Computed values

Calculations on hexagonal Al3NiZr3Ge2 [No. 189] with r2SCAN meta-GGA yield a number of 4s electrons per germanium atom in filled states of 1.2, a mean energy of the filled germanium 4s states measured from the Fermi level of -9.59 eV, a number of 4p electrons per germanium atom in filled states of 3.0 and a mean energy of the filled germanium 4p states measured from the Fermi level of -3.54 eV. Calculations on tetragonal CrPtSbO6 [No. 102] with r²SCAN+U yield a number of 5p electrons per antimony atom in filled states of 1.0, a normalized first moment of the occupied Sb 5p projected density of states about the VBM of -6.04 eV, a number of 2p electrons per oxygen atom in filled states of 5.0 and a normalized first moment of the occupied O 2p projected density of states about the VBM of -4.05 eV. Calculations on PuSn2 [I41/amd] with r2SCAN meta-GGA yield a number of 5p electrons per tin atom in filled states of 2.3 and a mean energy of the filled tin 5p states measured from the Fermi level of -2.55 eV. With r2SCAN meta-GGA, we obtain for tetragonal GaZn2Pd4Zr [No. 123] a number of 4d electrons per zirconium atom in filled states of 3.0, a mean energy of the filled zirconium 4d states measured from the Fermi level of -3.06 eV, a number of 4d electrons per palladium atom in filled states of 9.3, a mean energy of the filled palladium 4d states measured from the Fermi level of -3.72 eV, a number of 3d electrons per zinc atom in filled states of 10 and a mean energy of the filled zinc 3d states measured from the Fermi level of -7.57 eV. Calculations on rhombohedral Ir3CrNa4S8 [No. 166] with r2SCAN meta-GGA yield a number of 3d electrons per chromium atom in filled states of 4.7, a normalized first moment of the occupied Cr 3d projected density of states about the VBM of -2.45 eV, a number of 5d electrons per iridium atom in filled states of 7.6, a normalized first moment of the occupied Ir 5d projected density of states about the VBM of -2.64 eV, a number of 3p electrons per sulfur atom in filled states of 4.7 and a normalized first moment of the occupied S 3p projected density of states about the VBM of -3.74 eV. With r2SCAN meta-GGA, we obtain for tetragonal NbB2 (niobium diboride) [No. 141] a number of 4d electrons per niobium atom in filled states of 4.1, a mean energy of the filled niobium 4d states measured from the Fermi level of -4.66 eV, a number of 2p electrons per boron atom in filled states of 2.4 and a mean energy of the filled boron 2p states measured from the Fermi level of -6.13 eV. Calculations on ScRhIn4Ga [P4/mmm] with r2SCAN meta-GGA yield a number of 3d electrons per scandium atom in filled states of 2.0, a mean energy of the filled scandium 3d states measured from the Fermi level of -1.94 eV, a number of 4d electrons per rhodium atom in filled states of 8.5, a mean energy of the filled rhodium 4d states measured from the Fermi level of -2.67 eV, a number of 5s electrons per indium atom in filled states of 1.1 and a mean energy of the filled indium 5s states measured from the Fermi level of -6.09 eV. With r²SCAN+rVV10, we obtain for monoclinic C2H6BaN8O4 [No. 15] a number of 2p electrons per nitrogen atom in filled states of 3.4, a normalized first moment of the occupied N 2p projected density of states about the VBM of -4.71 eV, a number of 1s electrons per hydrogen atom in filled states of 0.4 and a normalized first moment of the occupied H 1s projected density of states about the VBM of -7.61 eV. With r2SCAN meta-GGA, we obtain for tetragonal AlGaPt2La [No. 129] a number of 4s electrons per gallium atom in filled states of 1.2, a mean energy of the filled gallium 4s states measured from the Fermi level of -6.54 eV, a number of 4p electrons per gallium atom in filled states of 2.1, a mean energy of the filled gallium 4p states measured from the Fermi level of -3.17 eV, a number of 3p electrons per aluminum atom in filled states of 2.1 and a mean energy of the filled aluminum 3p states measured from the Fermi level of -3.34 eV. Calculations on monoclinic InBi3Te4 [No. 6] with r²SCAN+rVV10 yield a number of 5p electrons per indium atom in filled states of 1.7, a number of 5s electrons per tellurium atom in filled states of 1.8, a mean energy of the filled tellurium 5s states measured from the Fermi level of -11.30 eV, a number of 5p electrons per tellurium atom in filled states of 4.3 and a mean energy of the filled tellurium 5p states measured from the Fermi level of -2.82 eV. Calculations on Cu6Zn2Al [C2/m] with r2SCAN meta-GGA yield a number of 3d electrons per copper atom in filled states of 9.8, a mean energy of the filled copper 3d states measured from the Fermi level of -3.38 eV, a number of 3d electrons per zinc atom in filled states of 10, a mean energy of the filled zinc 3d states measured from the Fermi level of -7.85 eV, a number of 3p electrons per aluminum atom in filled states of 3.1 and a mean energy of the filled aluminum 3p states measured from the Fermi level of -4.18 eV. Calculations on orthorhombic Ba3SbP [No. 65] with r²SCAN+rVV10 yield a number of 3p electrons per phosphorus atom in filled states of 5.0 and a normalized first moment of the occupied P 3p projected density of states about the VBM of -1.47 eV. With r²SCAN+rVV10, we obtain for triclinic C12H10Br2N2Zn [No. 2] a number of 2p electrons per carbon atom in filled states of 2.8, a normalized first moment of the occupied C 2p projected density of states about the VBM of -4.77 eV, a number of 4p electrons per bromine atom in filled states of 5.7 and a normalized first moment of the occupied Br 4p projected density of states about the VBM of -0.69 eV. With r²SCAN+U, we obtain for Sr4Y2Fe6O15 [Fmm2] a number of 4d electrons per yttrium atom in filled states of 1.2, a normalized first moment of the occupied Y 4d projected density of states about the VBM of -4.74 eV, a number of 3d electrons per iron atom in filled states of 5.9, a normalized first moment of the occupied Fe 3d projected density of states about the VBM of -5.55 eV, a number of 2p electrons per oxygen atom in filled states of 5.2 and a normalized first moment of the occupied O 2p projected density of states about the VBM of -3.84 eV. With r2SCAN meta-GGA, we obtain for monoclinic Cu4Ni2La3 [No. 12] a number of 5d electrons per lanthanum atom in filled states of 2.3, a mean energy of the filled lanthanum 5d states measured from the Fermi level of -2.34 eV, a number of 4f electrons per lanthanum atom in filled states of 0.2, a mean energy of the filled lanthanum 4f states measured from the Fermi level of -1.88 eV, a number of 3d electrons per nickel atom in filled states of 8.9 and a mean energy of the filled nickel 3d states measured from the Fermi level of -1.57 eV. Calculations on rhombohedral K2ZrO6H6 [No. 148] with r2SCAN meta-GGA yield a number of 1s electrons per hydrogen atom in filled states of 0.3 and a normalized first moment of the occupied H 1s projected density of states about the VBM of -4.63 eV.